SrNiO3 [Pm-3m]
functional: PBEsol+U
remark: doubtful
net magnetization: 0.00 μB/atom

B7NAs6 [R3]
functional: evGW0@PBEsol
computed direct band gap: 3.127 eV

ordered GeSe0.5Te0.5 [R-3m, no. 166]
functional: PET-OMAD-S (machine-learned potential)
lowest ω_opt(Γ) (< 0 if imaginary): -77.87 cm^-1

In3Se [R-3m]
functional: PET-OMAD-S (machine-learned potential)
formation energy: -0.19 eV per atom